First-principles data

We ran RPA+ on HSE06's orbitals on Al migration by the vacancy mechanism in SnO2 (rutile, on Sn's site, paired with a vacancy of Sn, charge -5) (remark: The guest and the vacancy have formal charges of one sign, so they may repel, and be kept together only by the definition; this method missed its lab check) and found that its migration energy Em for 3D transport is 2.00 eV. When the (101) surface of Al2TeO6 (space group P42/mnm) (ending in O over Al, O, O and Te) is calculated with r2SCAN, the mean in-plane tensile surface stress is -1.1 N/m.